Simulation summary

LuGa(BO3)2 [R-3]
functional: r2SCAN
electron mass (in the ab plane): 0.52 m_e
electron mass (along c): 0.99 m_e

HgZnCoF6 [P-31c, #163]
functional: r2SCAN+U
electron mass (in the ab plane): 0.48 m_e
electron mass (along c): 0.49 m_e

Na2Sr3NpS6 [C2/m, #12]
functional: r2SCAN+rVV10
electron mass (at 3° from the normal to the ab plane): 6.2 m_e
electron mass (along b): 9.9 m_e

MgHgO2 [R-3m, #166]
functional: r2SCAN
electron mass (in the ab plane): 0.37 m_e
electron mass (along c): 1.1 m_e

K3HgMn2Cl9 [P-3m1]
functional: r2SCAN+U+rVV10
electron mass (in the ab plane): 0.36 m_e
electron mass (along c): 0.49 m_e

Na2PdF6 [P321]
functional: r2SCAN
electron mass (along c): 39 m_e

CdPoI [C2/m]
functional: r2SCAN+rVV10
electron mass (at 15° from [101]): 0.15 m_e
electron mass (along b): 0.23 m_e
electron mass (at 12° from [10−1]): 0.39 m_e

RuGa2 [Fddd, #70]
functional: r2SCAN
electron mass (along c): 1.4 m_e
electron mass (along b): 2.0 m_e
electron mass (along a): 3.1 m_e

AgCu2F5 [Cmcm, #63]
functional: r2SCAN
electron mass (along c): 2.8 m_e
electron mass (along a): 3.5 m_e

FrMn(SeO4)2 [C2/m, #12]
functional: r2SCAN+U
electron mass (along b): 0.91 m_e

K2HgSnI4 [C2/m, #12]
functional: r2SCAN+rVV10
electron mass (along b): 0.25 m_e
electron mass (at 6° from [10−1]): 2.4 m_e
electron mass (at 18° from [101]): 6.2 m_e

BaPuO4(OH)·H2O [P-1, #2]
functional: r2SCAN
electron mass (at 13° from b): 9.8 m_e
electron mass (at 14° from the normal to the ab plane): 32 m_e